DFT results

Crystal  Case  Theory  Remark  Magnitude of the electrostatic potential step across a lone MoSiGeN₄ layer on this lattice [V]  Change in the vacuum-to-vacuum electric potential difference, top minus bottom [mV]  2D ferroelectric polarization (half the magnitude of the out-of-plane dipole change per area on switching) [pC/m]  Interlayer binding energy (in AbBcBbA CaAbAaC stacking) [meV/Å²]  Sliding barrier (out of AbBcBbA CaAbAaC stacking) [meV per unit cell]  Sliding barrier per area (out of AbBcBbA CaAbAaC stacking) [meV/Å²]
bilayer of MoSiGeN4 (N-Si-N-Mo-N-Ge-N from the bottom) sliding from AbBcBbA BcCaCcB to AbBcBbA CaAbAaC stacking  stacking written from the bottom layer up, anion sites capitalized  r2SCAN+rVV10  not checked against measurements  0.527  -241.7  1.070  27.11  17.25  2.300